Simulation summary

Al-Y compound Al$_{3}$Y in P6$_{3}$/mmc, Y excess of 0.2 at.% by r2SCAN + transition-state theory with r2SCAN vibrations (remark: this method missed its lab check on diffusion in compounds; a lower path may exist) -> Arrhenius activation energy at 300 °C of the net-transport (not tracer) diffusivity of Y (along c) 1.49 eV, log10 of the net-transport (not tracer) diffusivity of Y in cm²/s at 100 °C (along c) -24.7, log10 of the net-transport (not tracer) diffusivity of Y in cm²/s at 300 °C (along c) -17.6, log10 of the net-transport (not tracer) diffusivity of Y in cm²/s at 400 °C (along c) -15.6, prefactor of the net-transport (not tracer) diffusivity of Y (along c) 3e-05 cm²/s, activation volume of the net-transport (not tracer) diffusivity of Y (along c) 0.31 atomic volumes